Simulation summary

gaseous CoCp(NCMe)⁺ (quartet, rearranged, cation of: (acetonitrile)(cyclopentadienyl)cobalt) was studied in ωB97X-D3(BJ), where its d_min(Co–C) equals 2.124 Å and its Co–N interatomic distance equals 1.961 Å.
Those unreacted N-H bonds that were held in place (7 per cell) around the step O-H* + HfCl4 → O-HfCl3* + HCl on β-Si3N4(0001) with 6.0 OH and 6.0 NH per nm² (1.5 nm² cell) was studied in finite-field PBEsol (remark: not checked against measurements; the product may have lower forms; each bond is taken as a local mode), where its total integrated IR intensity of their stretching bands after the step (out-of-plane polarization) equals 73 km/mol.
F on O's site in amorphous Ga-Zn oxide (Ga:Zn = 1:5) (mean over 3 sites with 1 Ga + 2 Zn around the replaced O) was studied in DFT-HSE06 (remark: a learned potential made the glass; not checked against measurements), where its Fermi level, counted upwards from the conduction band minimum, at which the ion takes two electrons and parts into a neutral O vacancy and a distant ion (charge +1) equals 0.29 eV.
Within PBEsol on r2SCAN+rVV10 geometries, the 6-cation-layer free-standing (001) slab of α-PbO2-structured GeO2 (Pbcn) (indices based on a 4.3 × 5.3 × 4.8 Å unit cell, 2×1 supercell, coverage of 5 H2O per 46 Å² on each side) (remark: not checked against measurements) is found to have a 0 K formation energy E_f relative to bulk rutile (P42/mnm) and H2O(g) of -107.9 meV per cation and an energy of the parent bulk crystal relative to bulk rutile (P42/mnm) of 98.0 meV per cation.
Within PW6B95-D3(BJ)//ωB97X-D3(BJ), gas-phase ligand exchange between TiH2F2 and BH3 to form TiH3F and BH2F (remark: not checked against measurements) is found to have a ΔH_rxn at 298 K of 79.9 kJ mol⁻¹.
Ce substituting for Sc in C-type scandium(III) oxide (site 8a, first coordination shell 6 × O, average site–O distance 2.12 Å) was studied in DFT-r2SCAN, where its cerium Bader net charge at a total defect charge of +1 equals 2.35 e and its cerium Bader net charge at a total defect charge of 0 equals 2.08 e.
Within HSE06 on r2SCAN geometries, an O atom (bonded to 3 Ga; 2.43 Å from the defect) (the lower in coupling of 2 such) at an O vacancy (charge +2; the missing O was bonded to 1 In and 2 Ga; nearest metals Ga at 2.2 Å, Ga at 2.4 Å, Ga at 2.8 Å, Ga at 2.8 Å and In at 2.9 Å) in amorphous In-Ga oxide (In:Ga = 1:5) (remark: such values missed their lab check; a learned potential made the glass; the sign means little, as η is near 1) is found to have a C_Q (e²qQ/h) of ¹⁷O of -5.89 MHz.
Within DFT-r2SCAN, the Co_Cu-O_i pair in copper (Cu) (Fm-3m) (cell with 108 lattice sites, defect–defect distance 3.14 Å, 3 bridging host atoms, O 6-fold coordinated to Cu) is found to have a shortest O-Cu interatomic distance of 1.96 Å.